Calculated properties

DFT (r2SCAN) gives Ni3CoSi8 in Cmmm a volume per atom of 13 Å³/atom.
DFT (PBEsol) predicts that CuNi2Mo in Fm-3m has a volume per atom of 12 Å³/atom.
DFT (r2SCAN) gives In4PAs2Sb in I-42m a volume per atom of 29 Å³/atom.
rVV10 gives Ni2Pb2Te5 in P-3m1 a volume per atom of 27 Å³/atom.
MACE-MPA-0 (machine-learned potential) predicts that Ni3Co3Fe2 in P-4m2 (+2.25% biaxial strain in the (001) plane) has a volume per atom of 11 Å³/atom.
PBE+D3(BJ) predicts that ReMo2WSe8 in P-6m2 has a volume per atom of 20 Å³/atom.
RPBE gives Mg2C2O3S3 in C2 a volume per atom of 20 Å³/atom.
DFT (r2SCAN) gives Al2ScInO6 in P2_1/c (+0.5% biaxial strain in the (001) plane) a volume per atom of 11 Å³/atom.